- CaYbCdSb2 (space group Cmc21): r2SCAN+rVV10 total magnetic moment per atom 0.00 μB/atom